amorphous In-Ga-Zn oxide (In:Ga:Zn = 10:1:1), In atom (bonded to 5 O; 2.75 Å from the defect) at an O vacancy holding one H (charge +1; as H on metal; the missing O was bonded to 3 In and 1 Zn; nearest metals In at 2.2 Å, In at 2.3 Å, Zn at 2.7 Å, In at 2.7 Å and Zn at 3.6 Å)
functional: r2SCAN
remark: such values missed their lab check, which had only other elements; a learned potential made the glass
nuclear quadrupole interaction constant C_Q(¹¹⁵In): -422 MHz
electric field gradient asymmetry parameter: 0.27

the first intermediate in the aqueous cleavage of the Ge-Ge bond of Ge(GeH3)(OH)F-GeH3 (a cluster model of germanium) by water, 3 further explicit waters, in pure water, associative path; at this point: adduct
functional: B3LYP-D4/C-PCM
Ge–Ge distance to the leaving group: 2.449 angstrom

zinc blende cadmium telluride in F-43m, Cu_Cd, charge -1, atom: Te with 1 Cu at 2.61 Å and 3 Cd at 2.82 Å, 2.6 Å from the defect
functional: r2SCAN ΔSCF
remark: such values missed their lab check, which had only other elements
Te 3d BE shift vs. pristine crystal: -0.41 eV
initial-state Te 3d binding-energy shift with respect to the pristine crystal: -0.40 eV
core-hole screening component of the tellurium 3d XPS chemical shift vs. the defect-free crystal: -0.01 eV

wurtzite Al0.67Sc0.33N(0001) capacitor with Ru(0001) electrodes under short-circuit boundary conditions, 8 cation planes thick, ordered alloy with zigzag chains of the rarer cation, hcp Ru strained to fit the film, abrupt single-domain model, polarized from bottom to top, with one N moved from the film's outermost layer into the electrode at the bottom interface, one per 83 Å², neutral cell
functional: r2SCAN+rVV10
remark: not checked against measurements
distance between the vacant site and its nearest Sc neighbour in the relaxed structure: 2.04 angstrom
distance between the vacant site and its nearest Ru neighbour in the relaxed structure: 1.59 angstrom
distance between the vacant site and its nearest N neighbour in the relaxed structure: 2.82 angstrom
distance between the vacant site and its nearest Al neighbour in the relaxed structure: 1.79 angstrom
relaxed nearest-neighbour distance from the displaced N to Ru: 1.95 angstrom

baddeleyite-type hafnium oxide, Ba_Hf-Ti_Hf complex, charge -1, spin 1/2, about C1 symmetry, nucleus: Hf with 7 O at 1.98 to 2.31 Å, 2.23 Å from the atom with the most spin
functional: HSE06
remark: this charge is never the stable one; the isotropic part lacks core polarization
¹⁷⁷Hf HFC principal value Aii (lowest in magnitude): -16.7 MHz
¹⁷⁷Hf A-tensor eigenvalue of intermediate magnitude: -17.9 MHz
¹⁷⁷Hf principal hyperfine coupling constant (largest in magnitude): -19.0 MHz

the reactant complex of the gas-phase ligand exchange NiCp(NO) + AlCl3 → NiCl(NO) + AlCpCl2, singlet
functional: ωB97X-D3(BJ)
remark: spin-contaminated
distance between the Ni and C atoms whose bond is broken in the reaction: 2.04 angstrom
Mayer bond order for the nickel–carbon bond that undergoes cleavage in the reaction: 2.02
distance between the Al and Cl atoms whose bond is broken in the reaction: 2.20 angstrom
Mayer bond order for the aluminum–chlorine bond that undergoes cleavage in the reaction: 0.85
Ni-Cl bond distance (bond that forms during the reaction): 2.31 angstrom
Mayer bond order (MBO) of the Ni–Cl bond created during the reaction: 0.51

gaseous IrHCl3, name: trichlorohydridoiridium
functional: G0W0@ωB97X-D3(BJ)//ωB97X-D3(BJ)
remark: not checked against measurements
vertical ionization energy from occupied level 13 (counted from the HOMO, degenerate levels as one): 14.8 eV
vertical ionization energy from occupied level 14 (counted from the HOMO, degenerate levels as one): 14.8 eV
vertical ionization energy from occupied level 15 (counted from the HOMO, degenerate levels as one): 14.9 eV
vertical ionization energy from occupied level 16 (counted from the HOMO, degenerate levels as one): 15.1 eV
vertical ionization energy from occupied level 17 (counted from the HOMO, degenerate levels as one): 25.0 eV
vertical ionization energy from occupied level 18 (counted from the HOMO, degenerate levels as one): 25.6 eV

zinc blende gallium antimonide, Ti_Ga, lowest-energy structure taken separately for each charge
functional: DD-r2SCAN
remark: not checked against measurements
one third of the trace of the isotropic elastic dipole tensor, Tr(P)/3, in the -1 charge state with the Fermi energy at the valence-band edge (positive if the defect expands the lattice): 3.1 eV

a single Hf adatom on Ir(111)
functional: transition-state theory on PBEsol with r2SCAN+rVV10's prefactor
remark: the same calculation in r2SCAN+rVV10 missed its lab check on barriers
single-path hopping rate in the most favourable direction at 25 °C: 44000 s⁻¹
single-path hopping rate in the most favourable direction at 100 °C: 1.5e+06 s⁻¹
single-path hopping rate in the most favourable direction at 250 °C: 8.8e+07 s⁻¹
single-path hopping rate in the most favourable direction at 400 °C: 8.3e+08 s⁻¹

F on O's site in amorphous InGaZnO4, at an O site originally bonded to In at 2.05 Å, In at 2.06 Å, In at 2.12 Å, Fermi level at the conduction band minimum, against ½F2 and ½O2
functional: HSE06 (relaxed in HSE06)
remark: a learned potential made the glass; not checked against measurements; one site in one model; includes a lasting rearrangement of the glass
formation energy of the defect in the -1 charge state: 1.21 eV

N2 adsorbed on fluorinated rutile TiO2(110), with 5.2 terminal F and 5.2 bridging F per nm², coverage 0.87 per nm², intact
functional: rev-vdW-DF2//r2SCAN+rVV10
remark: not checked against measurements; depends on the slab's thickness; the surface is metastable, as it has a lower form
adsorption energy (negative if bound): -0.09 eV

cubic gallium arsenide, Pd_Ga, charge 0, spin 3/2, about Td symmetry, nucleus: Ga with 4 As at 2.45 Å, 6.92 Å from the atom with the most spin, mean of 12 alike
functional: PBEsol on HSE06 geometries
remark: the ground state is unsure
Voronoi atomic spin population ρ: 0.002 electrons

a-In-Si-O (In:Si = 14:1) containing an H_i defect, +1 charge, hydroxyl H on an O linked to In at 2.18, 2.26, 2.51 Å, next O at 1.68 Å from H
functional: r2SCAN
remark: a learned potential made the glass; this method's wavenumbers just missed their lab check
harmonic vibrational frequency of the O-H stretch: 3080 cm⁻¹
O–H distance: 0.996 angstrom
net Bader charge of H: 0.59 e

the aqueous equilibrium [Bi(NH2OH)(H2O)7]³⁺ + NH2OH ⇌ [Bi(NH2OH)2(H2O)6]³⁺ + H2O, ligand, in any protonation state: hydroxylamine
functional: ωB97M-V/C-PCM//B3LYP-D4 with no outer waters
remark: the same calculation in ωB97M-V/SMD missed its lab check
log stability constant (log₁₀ K) at 25 °C: 6.4

Mo/o-ZrO2/Mo stack in short circuit ((001)-oriented Pca2_1 film, (110)-oriented metal), 8 cation planes thick, bcc Mo strained to fit the film, abrupt single-domain model, polarization counted from cubic fluorite, with 1/2 O removed for each outermost cation at its top interface, at the bottom electrode
functional: r2SCAN+rVV10
remark: this method missed its lab check; includes any change in the interface's bonding
n-type Schottky barrier for P away from the electrode relative to P toward it: -0.02 eV
effective screening length λ_eff: -0.002 angstrom

HfSi2 in Cmcm, free-standing 1.18 nm thick (110) film, 20 atomic layers, both faces Si-terminated and cut 0.38 Å above the next Si layer, 300 K, current along [1-10]
functional: r2SCAN
remark: not checked against measurements
conductance per unit width in the ballistic limit (Fermi energy shifted by -0.2 eV): 3.25 G₀/nm
conductance per unit width in the ballistic limit (Fermi energy shifted by -0.1 eV): 3.15 G₀/nm
conductance per unit width in the ballistic limit (Fermi energy shifted by +0.1 eV): 3.73 G₀/nm
conductance per unit width in the ballistic limit (Fermi energy shifted by +0.2 eV): 3.56 G₀/nm

amorphous indium gallium zinc oxide with an atomic ratio of In:Ga:Zn = 3:1:1, Zn atom (bonded to 4 O; 2.25 Å from the defect) at interstitial H (charge +1; as a hydroxyl; nearest metals Zn at 2.2 Å, In at 2.4 Å, In at 2.6 Å, Ga at 2.6 Å and In at 2.9 Å)
functional: r2SCAN
remark: such values missed their lab check; a learned potential made the glass
⁶⁷Zn NQCC (C_Q): 21.4 MHz
electric field gradient asymmetry parameter: 0.73

TaC in Fm-3m, I trapped at a vacancy of Ta, I next to 6 C
functional: r2SCAN
I Bader charge: 1.53 e
I Bader volume: 13.2 Å³

Ge vacancy near the relaxed Si0.25Ge0.75(001)/SiO2 interface, 4.7 Å into Si0.25Ge0.75 from interface no. 2, site having 3 Ge and 1 Si atoms as bonding partners
functional: HISS
remark: one site in one model; one charge is only metastable; includes a wider rearrangement of the stack; not converged with the cell's size; a broken-symmetry spin state; the same calculation in HSE06 missed its lab check
-2/-3 CTL relative to the Si0.25Ge0.75 VBM: 1.19 eV

non-crystalline sp² BN, reaction B-N + HBr → B-Br + H-N of one molecule with one B-N bond, 2-bond average, typical sites
functional: rev-vdW-DF2 on r2SCAN+rVV10 geometries
remark: barely checked against measurements; the glass is a bond-switching model; probably about 0.2 eV too low, to judge by coupled cluster on molecules; many such bonds gave no path; the molecule may have easier ways to react
reaction barrier measured from the free molecule and the empty glass: 2.35 eV
activation barrier ΔE‡ referenced to the molecule's most stable precursor state at the bond: 2.10 eV

titanium disilicide in Fddd, isolated 1.24 nm thick (111) slab, a the shortest and c the longest lattice parameter, 20-atomic-layer film, Si-terminated top and bottom by a cut 0.28 Å above the next Si layer, F coverage of 4.4 atoms/nm² as an ordered layer on the top face, temperature 300 K, transport direction [1-10], partitioned by atomic-sphere projection
functional: r2SCAN
layer-resolved ballistic conductance fraction (layer 12 from the top, Si plane): 1.3 %
layer-resolved ballistic conductance fraction (layer 13 from the top, Si plane): 1.1 %
layer-resolved ballistic conductance fraction (layer 14 from the top, Si plane): 1.1 %
layer-resolved ballistic conductance fraction (layer 15 from the top, Si plane): 1.1 %
layer-resolved ballistic conductance fraction (layer 16 from the top, Ti plane): 13.6 %
layer-resolved ballistic conductance fraction (layer 17 from the top, Ti plane): 14.8 %

amorphous indium gallium zinc oxide with an atomic ratio of In:Ga:Zn = 1:4:1, O atom (bonded to 1 In, 2 Ga and 1 Zn; 3.74 Å from the defect) at an O vacancy holding one H (charge -1; as H on metal; the missing O was bonded to 1 In, 1 Ga and 1 Zn; nearest metals Zn at 2.2 Å, Ga at 2.2 Å, In at 2.5 Å, Ga at 2.8 Å and Zn at 3.1 Å)
functional: r2SCAN
remark: not checked against measurements; a learned potential made the glass; it may ionize in a larger cell; metals trap two of the electrons, and in HSE06 such forms are almost never as stable as charge +1; without the cell's charged background, about 0.2 eV higher per unit of positive charge; with the core hole its sign may differ
initial-state O 1s core-level binding energy shift relative to the O average in the defect-free film: -0.03 eV
defect-induced initial-state shift in the O 1s binding energy of the same atom: -0.14 eV

amorphous In-Zn oxide (In:Zn = 1:2), O atom (bonded to 4 Zn at 1.92 to 2.04 Å), defect-free, quenched sample 6
functional: LAK on r2SCAN geometries
remark: such values missed their lab check; a learned potential made the glass
¹⁷O quadrupole coupling constant (C_Q): 4.41 MHz

copper dialuminide in I4/mcm, vacancy-mediated Ir diffusion, Ir substituting for Al together with an Al vacancy as the initial state, whose lowest-energy solute-vacancy complex places Ir on an Cu site
functional: RPBE on r2SCAN geometries
remark: not checked against measurements; a lower, disordered structure isn't counted; the host rearranges differently round the pair and the lone vacancy
impurity–vacancy binding energy (positive if attractive): 0.49 eV